clean (0001)-oriented α-Al2O3 slab, etch step *OH + *OH → *O + H2O(g) (H2O forming from OH and a neighbouring OH; once the site has reacted with 2 HCl), cell area 1.37 nm² by r2SCAN+rVV10 => O-H separation at the saddle point (bond formed in the reaction) 0.99 Å, O-H separation at the saddle point (bond broken in the reaction) 1.99 Å, O–Al separation at the saddle point (shortest of 3 bonds broken in the reaction) 1.99 Å, O–Al separation at the saddle point (longest of 3 bonds broken in the reaction) 3.00 Å, lower bound on the imaginary-mode wavenumber of the transition state 112 1/cm
adsorbate-free MgO(100), etch step *OH + *OH → *O + H2O(g) (H2O forming from OH and a neighbouring OH; once the site has reacted with 2 HBr), in-plane cell area of 1.41 nm² by r2SCAN+rVV10 (remark: the saddle covers only a later part of the step) => O-H distance at the transition state (a bond that the reaction forms) 1.28 Å, scissile O–H bond length in the transition structure 1.12 Å, O-Mg distance at the transition state (a bond that the reaction breaks, shortest of 5) 2.04 Å, O-Mg distance at the transition state (a bond that the reaction breaks, longest of 5) 4.09 Å
bare C54-TiSi2(001) slab, reaction BuPO3H2 → O2P(OH)Bu* + H* (by O-H scission; BuPO3H2 = butylphosphonic acid), supercell area of 1.57 nm² by r2SCAN+rVV10 (remark: the slab has a lower form) => dTS(O–H) of the bond cleaved in the reaction 1.29 Å, lower limit on the imaginary-mode wavenumber at the TS 1137 1/cm, zero-point vibrational energy (ZPVE) correction to the transition-state energy vs separated reactants -0.15 eV